Computed values

Calculations on La2TiZnBiAsO2 [I212121] with HSE06 (remark: doubtful: it includes the strain energy of another functional's geometry) yield a mixing energy relative to La2TiZnAs2O2 and La2TiZnBi2O2 in the P-4m2 structure of 17.14 meV/atom. With SevenNet-l3i5 (machine-learned potential), we obtain for BiZn2Ti2La4As3O4 [No. 42] a mixing energy relative to La2TiZnAs2O2 and La2TiZnBi2O2 in the P-4m2 structure of -3.894 meV/atom.